First-principles data

Compound, Method, Remark, Result
the gas-phase reaction SnH2I2 → SnHI2 + H, ωB97M-V//PBE0-D3(BJ), -, "bond dissociation enthalpy, ΔH_298 288.0 kJ mol⁻¹; reaction Gibbs energy, ΔrG, at T = 298 K and p = 1 bar 251 kJ mol⁻¹; reaction Gibbs energy, ΔrG, at T = 500 K and p = 1 bar 226 kJ mol⁻¹; reaction Gibbs energy, ΔrG, at T = 700 K and p = 1 bar 200 kJ mol⁻¹"
gas-phase reaction HfF4(OMe2) → HfF4 + Me2O, CCSD(T)//PBE0-D3(BJ), not checked against measurements, "bond dissociation enthalpy, ΔH_298 91.1 kJ mol⁻¹"
gas-phase reaction TeMe(SiH3) → TeMe + SiH3, ωB97M(2)//PBE0-D3(BJ), spin-orbit coupling is treated only roughly, "bond dissociation enthalpy, ΔH_298 259.7 kJ mol⁻¹"
gas-phase reaction Pt(CO)3(PF3) → Pt(CO)3 + PF3, ωB97M-V//PBE0-D3(BJ), not checked against measurements, "bond dissociation enthalpy, ΔH_298 75.1 kJ mol⁻¹; reaction Gibbs energy, ΔrG, at T = 298 K and p = 1 bar 25 kJ mol⁻¹; reaction Gibbs energy, ΔrG, at T = 500 K and p = 1 bar -11 kJ mol⁻¹; reaction Gibbs energy, ΔrG, at T = 700 K and p = 1 bar -46 kJ mol⁻¹"